DFT results

Within HSE06 ΔSCF on r²SCAN geometries, a Zn atom (with a share of the trapped electrons; neighbours O at 1.94, 2.00 and 2.20 Å; nearest metal In at 2.67 Å; 1.86 Å from the defect) at an O vacancy (charge 0; the missing O was bonded to 2 In, 1 Ga and 1 Zn; nearest metals In at 1.8 Å, Zn at 1.9 Å, Ga at 2.2 Å, In at 2.7 Å and Zn at 3.2 Å) in amorphous InGaZnO4 (remark: not checked against measurements; a learned potential made the glass) is found to have a Zn 2p core-level binding energy shift relative to the Zn average in the defect-free film of -0.13 eV.